First-principles data

substitutional nitrogen impurity (N_O) in an amorphous oxide of Ga and Zn in the atomic ratio 1:5, O site originally coordinated by two Ga (1.80, 1.82 Å) and one Zn (1.96 Å), Fermi level at the CBM, referenced to ½N2 and ½O2; HISS (remark: a learned potential made the glass; not checked against measurements, and a related check on crystals missed; one site in one model); energy required to form the defect in charge state -1: 3.80 eV
gas-phase reaction W(PF3)6 → W(PF3)5 + PF3; ωB97M-V//PBE0-D3(BJ) (remark: this method missed its lab check); DH_298 (bond dissociation enthalpy): 208.2 kJ mol⁻¹; reaction free energy at 298 K and 1 bar: 146 kJ mol⁻¹; reaction free energy at 500 K and 1 bar: 101 kJ mol⁻¹; reaction free energy at 700 K and 1 bar: 57 kJ mol⁻¹
gas-phase reaction Mg(nPr)2 → Mg(nPr) + nPr; a collision-limit estimate on ωB97M-V//PBE0-D3(BJ) (remark: not checked against measurements); common logarithm of an upper bound on the high-pressure-limit rate constant in s⁻¹ at 200 °C: -7.2; common logarithm of an upper bound on the high-pressure-limit rate constant in s⁻¹ at 300 °C: -2.4; common logarithm of an upper bound on the high-pressure-limit rate constant in s⁻¹ at 400 °C: 1.0
β-Si3N4(0001) with 6.0 NH2 and 6.0 NH per nm², etch step (*N)2SiF2 + HF(g) + iPrOH(g) → (*N)SiF3 + *NH + CH3(CH(CH3)(OH))(g) (HF breaking the Si-N back bond, with iPrOH as the proton's relay; once the site has reacted with 1 HF; the site also has a dative bond to *NH2), 1.50 nm² cell; HSE06-D3(BJ)//r²SCAN+rVV10 (remark: not checked against measurements); ΣE(isolated products) − ΣE(isolated reactants): -0.52 eV; E(adsorbed products) − E(separated reactants): -1.05 eV
diamond cubic Si [Fd-3m], Ir on Si's site, in its lowest form at each charge; DD-r²SCAN (remark: the spin is unsure); relaxation volume in charge state -1 with the Fermi level at the valence band maximum: -3.9 Å³; Ω_rel for q = -1 with E_F at the conduction-band minimum: -1.2 Å³; biaxial strain coefficient of the defect formation energy ((001) plane, tensile positive), lowest value over all orientations, charge state -1, Fermi energy at the valence-band edge: -49 meV/%; biaxial strain coefficient of the defect formation energy ((001) plane, tensile positive), highest value over all orientations, charge state -1, Fermi energy at the valence-band edge: 71 meV/%; rate of change of the formation energy with uniaxial-stress tensile strain along [110], q = -1, Fermi energy at the valence band edge, lowest value over orientations: -107 meV/%; formation energy change per unit tensile strain under [110] uniaxial stress, highest value over orientations, q = -1, E_F at the valence band maximum: 61 meV/%
melt-quenched amorphous InGaZnO4 (quench rate 3 K/ps), In atom (bonded to 5 O and 1 H; to 5 O without the defect; 2.18 Å from the defect) at interstitial H (charge -1; as H on metal; nearest metals Zn at 1.7 Å, Zn at 1.9 Å, In at 2.2 Å, Ga at 2.7 Å and Ga at 3.1 Å); LAK on r²SCAN geometries (remark: such values missed their lab check, which had only other elements; a learned potential made the glass; usually not the lowest form at this charge; includes a lasting rearrangement of the glass); ¹¹⁵In quadrupolar coupling constant C_Q: 200 MHz
Ge-substituted ZrO2 with the tetragonal P42/nmc structure and an Ge cation fraction of 6.25%, in-plane cell vectors of the polar phase's (111) plane scaled by -2% biaxial strain, own orientation of lowest energy, one special quasi-random Zr30Ge2O64 cell; DFT (LDA) (remark: the same calculation in r2SCAN+rVV10 missed its lab check); energy difference from the polar Pca2_1 film, E − E_film(Pca2_1): -54.7 meV per formula unit
missing silicon atom on the B20 RhSi(100) surface terminated by a mixed rhodium–silicon layer, most stable termination, unreconstructed; r²SCAN + transition-state theory with r²SCAN vibrations (remark: this method missed its lab check on pure metals' adatoms); decimal logarithm of the defect diffusivity D_def in cm²/s at 300 °C for the faster of two mutually perpendicular directions in the surface plane: -12.7; log10 of the surface mass-transport diffusivity δD (cm³/s) at 100 °C along the faster of two perpendicular surface axes of the stoichiometric crystal: -35.8; log10 of the surface mass-transport diffusivity δD (cm³/s) at 300 °C along the faster of two perpendicular surface axes of the stoichiometric crystal: -26.8; log10 of the surface mass-transport diffusivity δD (cm³/s) at 400 °C along the faster of two perpendicular surface axes of the stoichiometric crystal: -24.3